Computed values

* monoclinic Ca1 Cd1 Nb4 O12 (No. 12), uniaxial strain ∥ [010]: -0.5%: DFT (PBEsol) conduction-band effective mass 1.44 m0
* monoclinic Ga2 S1 Se2 (No. 9): r2SCAN meta-GGA (remark: without LO-TO splitting) ω_max(Γ) 391 cm-1